DFT results

r2SCAN on HSE06 geometries predicts that P substituting for N in wurtzite GaN (charge +1, spin 1/2, about C1 symmetry, nucleus: Ga with 3 N at 1.93 Å and 1 P at 2.23 Å, 2.23 Å from the atom with the most spin) (remark: the isotropic part lacks core polarization; in a test radical the isotropic part was over 25% off the all-electron value) has an A_iso(⁶⁹Ga) of -40.2 MHz and an axial hyperfine coupling constant b of ⁶⁹Ga (with A∥ = a + 2b) of -1.85 MHz. PBEsol on HSE06 geometries gives F on O's site next to interstitial F in InGaZnO4 [P2/m] (Ga and Zn ordered in rows, charge +1, spin 1/2, on the O site with 2 Ga and 2 Zn at a mean 1.99 Å, about C1 symmetry, nucleus: Ga with 5 O at 1.89 to 2.09 Å, 3.5 Å from the atom with the most spin) (remark: the isotropic part lacks core polarization) an A_iso(⁶⁹Ga) of -44.5 MHz and an axial hyperfine coupling constant b of ⁶⁹Ga (with A∥ = a + 2b) of 1.78 MHz. r2SCAN on HSE06 geometries predicts that Ge on Ga's site next to a vacancy of Ga in beta-Ga2O3 [C2/m] (charge -1, spin 1/2, on the Ga site with 4 O at a mean 1.84 Å and the Ga site with 4 O at a mean 1.84 Å, about Cs symmetry, nucleus: Ga with 4 O at 1.83 to 1.87 Å, 4.14 Å from the atom with the most spin, mean of 2 alike) (remark: this charge is never the stable one; the isotropic part lacks core polarization; in a test radical the isotropic part was over 25% off the all-electron value) has an A_iso(⁶⁹Ga) of -10.5 MHz and an axial hyperfine coupling constant b of ⁶⁹Ga (with A∥ = a + 2b) of 0.86 MHz.